Calculated properties

PET-OMat-S+D3(BJ) (machine-learned potential) predicts that WSSe (P3m1) has an energy relative to the P-6m2 order of -3.449 meV/atom.
PBE+D3(BJ) predicts that Sb2Te3 (R-3m) (-1% (0001) biaxial strain) has an energy relative to the unstrained cell of 1.447 meV/atom and a mean in-plane stress, positive in tension of -0.733 GPa.
PBE predicts that zinc-blende ZnSe (remark: doubtful) has a mean electronic relative permittivity of 7.423 and a long-wavelength refractive index (mean over directions) of 2.725. In the lab, it shows an electronic permittivity of 5.7 and a refractive index of 2.43 (below the gap).
PBEsol gives LiAgIn2Te4 (I-4) a calculated band gap of 0.81 eV.
B3LYP gives MgHfO3 (C2/m) (same cell size and shape as MgTiO3) a calculated band gap of 5.98 eV.
r2SCAN predicts that Cr5MnO12 (C2) has a largest spin moment on one atom of 3.950 μB.
LDA predicts that Cd2ZnCl6 (C2/m) (+0.8% (010) biaxial strain) has an energy relative to the unstrained cell of 0.501 meV/atom and a mean in-plane stress, positive in tension of 0.445 GPa.
r2SCAN predicts that TiSiO4 (P2_1/c) (same cell size and shape as SnSiO4) (remark: doubtful) has a mean electron effective mass of 2.09 m_e.
r2SCAN gives Te (Pm-3m) (strained +3.38% in shear between [100] and [001]) a calculated band gap of 0.00 eV. In experiments on unstrained Te (P3121), the band gap is 0.33 eV (0 K).
PBE0@PBE gives ordered AlAs0.5P0.5 (P-4m2) (+3% [001] uniaxial strain) a calculated smallest direct gap of 2.837 eV.
LAK gives Co3Pd (Imm2) (spin polarisation off) (remark: doubtful: it includes the strain energy of another functional's geometry) an energy relative to the ferromagnetic start of 1070 meV per Co atom.
MACE-MPA-0 (machine-learned potential) predicts that Ta4Ru2N3 (C2/m) (+0.75% biaxial strain in the (001) plane) has a volume of 12.8 Å³/atom.
LDA gives ordered Ba0.5Sr0.5O (R-3m) (P2/m ordered phase) a volume of 18.4 Å³/atom.
PBEsol gives CsPbI3 (Pm-3m) (same cell size and shape as RbPbI3) a calculated band gap of 1.17 eV.
MACE-MPA-0 (machine-learned potential) predicts that AuInSe2 (P3m1) has a volume of 30.0 Å³/atom.
SevenNet-0 (machine-learned potential) gives CaLi5 (P6/mmm) a shear modulus (Hill average) of 9.40 GPa, a Young's modulus (Hill average) of 24.15 GPa, an elastic constant C11 of 31.95 GPa, an elastic constant C12 of 12.38 GPa, an elastic constant C13 of 13.61 GPa and an elastic constant C33 of 26.12 GPa.